Simulation summary

| crystal | case | theory | remark | valence band maximum below the vacuum level [eV] |
|---|---|---|---|---|
| V₂S₃Se | nanosheet, +4% biaxial strain in its plane | HSEsol | doubtful: this k-mesh is coarse for a metal | 6.9 |
| CdZnCl₄ | nanosheet | DFT-LDA | - | 8.0 |
| MoSe2 | sheet | hybrid DFT (HSE06) | - | 5.7 |
| CaSnO2 | sheet, -0.8% biaxial strain in its plane | DFT (PBE) | - | 3.8 |